DFT results

tetragonal chalcocite (Cu2S), temperature: 300 by Boltzmann equation in the hybrid HSE06 -> mean relative phonon linewidth at 300 K (BTE, HSE06) 9.91 %
LuV(BO3)2 (space group R-3), temperature: 300 by Boltzmann equation in the hybrid HSE06 -> mean relative phonon linewidth at 300 K (BTE, HSE06) 1.27 %, proportion of lattice thermal conductivity due to interband phonon tunnelling at 300 K (Boltzmann transport, HSE06) 2.70 %